PBEsol gives the Ba-Ag-Al compound BaAg$_{3}$Al$_{5}$ (Cmcm, no. 63) a bulk modulus of 72 GPa.
r2SCAN gives vanadium molybdenum boride (VMo$_{5}$B$_{4}$) (P4/m, no. 83) a bulk modulus of 311 GPa.
r²SCAN+rVV10 predicts that lithium magnesium indium telluride (LiMg$_{2}$InTe$_{4}$) (I$\bar{4}$2m, no. 121) has a bulk modulus of 33 GPa.
r²SCAN+U predicts that Bi2CdMnO6 (C2/c) has a bulk modulus of 112 GPa.